{"compound": "Sr2ThP2 (strontium thorium phosphide)", "space_group": "R-3m, #166", "method": "r2SCAN+rVV10", "net moment [μB per atom]": 0.00}
{"compound": "YPd2Ga intermetallic", "space_group": "Pnma, #62", "method": "DFT (r2SCAN)", "net moment [μB per atom]": 0.00}